We ran DFT (LDA) on cubic cuprous nitride (biaxially strained by -1.6% in the (110) plane) and found that its strain-induced change in total energy is 4.295 meV per atom and its average in-plane stress (σxx + σyy)/2 (tensile > 0) is -3.316 GPa.
We ran EAM (force field) on trigonal AgNiCo₈ in #156 (biaxially strained by +3% in the (11-20) plane) and found that its strain-induced change in total energy is 16.51 meV per atom and its average in-plane stress (σxx + σyy)/2 (tensile > 0) is 7.456 GPa.
We ran r2SCAN+rVV10 on monoclinic Pb₇SnSe₄Te₄ in #6 (-2.4% equibiaxial strain in (010), other strain components zero) and found that its strain-induced change in total energy is 13.16 meV per atom and its average in-plane stress (σxx + σyy)/2 (tensile > 0) is -2.991 GPa.
When trigonal ordered Mg₀.₂₅Cd₀.₂₅Hg₀.₅Se in #156 (biaxially strained by -3% in the (0001) plane) is calculated with DFT-PBEsol, the strain-induced change in total energy is 13.12 meV per atom and the average in-plane stress (σxx + σyy)/2 (tensile > 0) is -2.441 GPa.
We ran PET-OMat-S (machine-learned potential) on rhombohedral TaAg₃SSe₃ in #160 (biaxially strained by -2% in the (11-20) plane) and found that its strain-induced change in total energy is 2.837 meV per atom and its average in-plane stress (σxx + σyy)/2 (tensile > 0) is -0.779 GPa.
We ran DFT-r2SCAN on scheelite-type barium tungsten oxide in #88 ([001]–[110] shear strain: +4.5%) and found that its strain-induced change in total energy is 3.052 meV per atom and its σ_shear is 1.271 GPa.
We ran PET-OMat-S (machine-learned potential) on BaCaAg2As2 in P-3m1 (-1.5% uniaxial strain along [11-20]) and found that its strain-induced change in total energy is 1.534 meV per atom and its applied uniaxial stress (σ > 0 for tension) is -1.285 GPa.
We ran PET-OMAD-S (machine-learned potential) on rhombohedral Al₃In₂N₃P₂ in #160 (+1.5% strain applied along the [0001] axis) and found that its strain-induced change in total energy is 2.292 meV per atom and its applied uniaxial stress (σ > 0 for tension) is 3.040 GPa.
We ran PET-MAD-S 1.6 (machine-learned potential) on monoclinic ordered In₀.₆₂₅Al₀.₁₂₅Ga₀.₂₅P₀.₁₂₅As₀.₈₇₅ in #6 (-4.5% equibiaxial strain in (100), other strain components zero) and found that its strain-induced change in total energy is 51.59 meV per atom and its average in-plane stress (σxx + σyy)/2 (tensile > 0) is -7.811 GPa.
When orthorhombic ordered Cd₀.₅Zn₀.₅Se₀.₈₇₅Te₀.₁₂₅ in #25 ([001]–[100] shear strain: +1.5%) is calculated with Stillinger-Weber (force field), the strain-induced change in total energy is 0.586 meV per atom and the σ_shear is 0.480 GPa.
When α-perfluoromethane in #15 (biaxially strained by +0.5% in the (001) plane) is calculated with rVV10, the strain-induced change in total energy is 0.034 meV per atom and the average in-plane stress (σxx + σyy)/2 (tensile > 0) is 0.089 GPa.
When tetragonal PdPt₅Ta₄ in #123 (+1.5% strain applied along the [100] axis) is calculated with PET-OMAD-S (machine-learned potential), the strain-induced change in total energy is 2.998 meV per atom and the applied uniaxial stress (σ > 0 for tension) is 3.862 GPa.
We ran DFT-r2SCAN on tetragonal ordered SrAu₅Al₀.₅Ga₀.₅ in #115 (-2% strain applied along the [001] axis) (remark: doubtful) and found that its strain-induced change in total energy is 3.696 meV per atom.
We ran MACE-MPA-0 (machine-learned potential) on tetragonal AlIn₂Sb₃ in #139 ([110] axis strained by +3%, remaining dimensions unchanged) and found that its strain-induced change in total energy is 7.350 meV per atom and its applied uniaxial stress (σ > 0 for tension) is 2.710 GPa.
When orthorhombic ordered Sn₀.₅Ge₂.₅Pb in #25 (-2.25% strain applied along the [001] axis) is calculated with MACE-MPA-0 (machine-learned potential), the strain-induced change in total energy is 1.240 meV per atom and the applied uniaxial stress (σ > 0 for tension) is -0.591 GPa.
We ran DFT-r2SCAN on rhombohedral CdPb₆STe₆ in #160 (biaxially strained by -0.5% in the (0001) plane) and found that its strain-induced change in total energy is 0.369 meV per atom and its average in-plane stress (σxx + σyy)/2 (tensile > 0) is -0.338 GPa.